Calculations on Hf<sub>5</sub>CuSn<sub>3</sub> (No. 193) (spin-orbit: if heavy) with the Boltzmann equation for a metal (on r²SCAN's electron-phonon coupling, with PBEsol's spin-orbit correction) yield a ρ<sub>ph</sub>(300 K) of 161.03 μΩ·cm, an electrical resistivity due to phonon scattering at room temperature in the direction of highest conductivity (r²SCAN plus any spin-orbit coupling correction) of 77.52 μΩ·cm, a resistivity anisotropy ρ<sub>max</sub>/ρ<sub>min</sub> (r2SCAN, with any spin-orbit correction) of 4.50, an electron λ<sub>mfp</sub>(300 K) of 1.4 nm, a Drude momentum relaxation time of electrons at room temperature in r2SCAN, with any spin-orbit coupling correction included of 4.9 fs and an electrical resistivity of a square nanowire 8 nm wide at room temperature (r2SCAN, with any SOC correction) of 83.2 μΩ·cm.

Calculations on Be<sub>2</sub>BAsSe<sub>2</sub> (No. 36) with HSE yield an average volume per atom of 15.9 Å³/atom.